We ran GGA-PBEsol on the rhombohedral K4PtNi(11-20) surface (R-3m) (8.0 Å film) (remark: doubtful) and found that its mean density of states in a window of roughly ±0.2 eV centred on EF is 0.921 states/eV per atom.
We ran GGA-PBEsol on the monoclinic RuVO4(010) surface (P2_1/c) (7.2 Å film) and found that its mean density of states in a window of roughly ±0.2 eV centred on EF is 0.704 states/eV per atom.
When the hexagonal scandium phosphide(11-20) surface (P6_3/mmc) (9.2 Å film) is calculated with GGA-PBEsol, the mean density of states in a window of roughly ±0.2 eV centred on EF is 0.288 states/eV per atom.
When the C14 Mg2Y(10-10) surface (P6_3/mmc) (5.2 Å film) is calculated with r²SCAN, the mean density of states in a window of roughly ±0.2 eV centred on EF is 1.192 states/eV per atom.
We ran GGA-PBE on the tetragonal SrCdSi3(100) surface (I4mm) (9.3 Å film) (remark: doubtful) and found that its mean density of states in a window of roughly ±0.2 eV centred on EF is 0.508 states/eV per atom.
When hexagonal ScAu3 (P6_3/mmc) is calculated with GGA-PBE, the mean density of states in a window of roughly ±0.2 eV centred on EF is 0.521 states/eV per atom.
When Ti4C3N (R-3m) is calculated with GGA-PBEsol, the mean density of states in a window of roughly ±0.2 eV centred on EF is 0.206 states/eV per atom.
When fcc indium is calculated with GGA-PBE, the mean density of states in a window of roughly ±0.2 eV centred on EF is 0.472 states/eV per atom and the mean carrier speed at the Fermi energy is 13.97 10⁵ m/s.
When the (100) surface of InTaO2S2 (Cmmm) (10.1 Å film) is calculated with GGA-PBE (remark: doubtful), the mean density of states in a window of roughly ±0.2 eV centred on EF is 0.243 states/eV per atom.
When the cubic PtCu3(111) surface (Pm-3m) (6.5 Å film) is calculated with GGA-PBE (remark: doubtful), the mean density of states in a window of roughly ±0.2 eV centred on EF is 0.358 states/eV per atom.
When tetragonal La2Sb (I4/mmm) is calculated with GGA-PBE, the mean density of states in a window of roughly ±0.2 eV centred on EF is 1.358 states/eV per atom.
We ran LDA on the orthorhombic titanium monosilicide(100) surface (Cmmm) (5.4 Å film) and found that its mean density of states in a window of roughly ±0.2 eV centred on EF is 0.940 states/eV per atom.
When the rhombohedral AuGaAl(11-20) surface (R-3m) (6.4 Å film) is calculated with GGA-PBEsol (remark: doubtful), the mean density of states in a window of roughly ±0.2 eV centred on EF is 0.423 states/eV per atom.
When the WC-type tantalum carbide(11-20) surface (P-6m2) (6.0 Å film) is calculated with LDA, the mean density of states in a window of roughly ±0.2 eV centred on EF is 0.495 states/eV per atom.
When L10-ordered MnGa is calculated with GGA-PBEsol, the mean density of states in a window of roughly ±0.2 eV centred on EF is 0.491 states/eV per atom, the mean carrier speed at the Fermi energy is 5.029 10⁵ m/s, the spin polarization near the Fermi level is -30.15 % and the largest atomic spin magnetic moment is 2.542 Bohr magnetons.
We ran LDA on the CuPt-ordered GaAs0.5Sb0.5(11-20) surface (6.3 Å film) (remark: doubtful) and found that its mean density of states in a window of roughly ±0.2 eV centred on EF is 0.080 states/eV per atom.
We ran GGA-PBEsol on the rhombohedral Li6AgZn(10-10) surface (R-3m) (5.2 Å film) (remark: doubtful) and found that its mean density of states in a window of roughly ±0.2 eV centred on EF is 0.465 states/eV per atom.
When a two-dimensional crystal of rhombohedral PdPtSTe (R3m) (2 layers) is calculated with rev-vdW-DF2, the mean density of states in a window of roughly ±0.2 eV centred on EF is 0.557 states/eV per atom.
We ran r²SCAN on the (001) surface of NbPS (Immm) (12.0 Å film) and found that its mean density of states in a window of roughly ±0.2 eV centred on EF is 0.287 states/eV per atom.
When the rhombohedral NiPt(10-10) surface (R-3m) (3.8 Å film) is calculated with LDA, the mean density of states in a window of roughly ±0.2 eV centred on EF is 1.909 states/eV per atom, the spin polarization near the Fermi level is -39.00 % and the largest atomic spin magnetic moment is 0.786 Bohr magnetons.
We ran LDA on a two-dimensional crystal of monoclinic TaSn3Se8 (C2/m) (1 layer) (remark: doubtful) and found that its mean density of states in a window of roughly ±0.2 eV centred on EF is 0.248 states/eV per atom.
We ran GGA-PBE on the C49 zirconium disilicide(110) surface (7.1 Å film) and found that its mean density of states in a window of roughly ±0.2 eV centred on EF is 0.404 states/eV per atom.
When the monoclinic Au9HgSn2(100) surface (C2) (8.8 Å film) is calculated with r²SCAN, the mean density of states in a window of roughly ±0.2 eV centred on EF is 0.291 states/eV per atom.
We ran GGA-PBE on the cubic PbGe(110) surface (F-43m) (9.1 Å film) (remark: doubtful) and found that its mean density of states in a window of roughly ±0.2 eV centred on EF is 0.177 states/eV per atom.
When the hexagonal molybdenum mononitride(11-20) surface (P6_3/mmc) (7.1 Å film) is calculated with GGA-PBEsol, the mean density of states in a window of roughly ±0.2 eV centred on EF is 0.603 states/eV per atom.
We ran GGA-PBE on rhombohedral CaMgGe2Si2 (R3m) and found that its mean density of states in a window of roughly ±0.2 eV centred on EF is 0.207 states/eV per atom.
When a two-dimensional crystal of 3R-niobium disulfide (1 layer) is calculated with r²SCAN+D3(BJ), the mean density of states in a window of roughly ±0.2 eV centred on EF is 0.931 states/eV per atom.
When the tetragonal InPb4Te5(100) surface (I4/mmm) (6.8 Å film) is calculated with r²SCAN+SOC (remark: doubtful), the mean density of states in a window of roughly ±0.2 eV centred on EF is 0.307 states/eV per atom.
When the tungsten(111) surface (3.6 Å film) is calculated with GGA-PBE, the mean density of states in a window of roughly ±0.2 eV centred on EF is 1.725 states/eV per atom.
We ran LDA on the (100) surface of FeB-type HfSi (Pnma) (3.4 Å film) and found that its mean density of states in a window of roughly ±0.2 eV centred on EF is 0.811 states/eV per atom.
When the rhombohedral dibarium nitride(11-20) surface (R-3m) (7.9 Å film) is calculated with LDA (remark: doubtful), the mean density of states in a window of roughly ±0.2 eV centred on EF is 0.161 states/eV per atom.
When the cubic ZnSb2(001) surface (Pa-3) (13.1 Å film) is calculated with r²SCAN+D4, the mean density of states in a window of roughly ±0.2 eV centred on EF is 0.446 states/eV per atom.